Computed values

Formula & System & Theory & Remark & ²⁹Si a_iso [MHz] & A_dip(²⁹Si) (A∥ = A_iso + 2A_dip) [MHz] \\
\hline
Si-I & antimony–carbon defect pair (Sb_Si–C_Si), charge 0, spin 1/2, about C3v symmetry, nucleus: Si with 3 Si at 2.34 Å and 1 Sb at 2.57 Å, 4.32 Å from the atom with the most spin, mean of 3 alike & DFT-HSE06 & the isotropic part lacks core polarization & -9.76 & -3.83 \\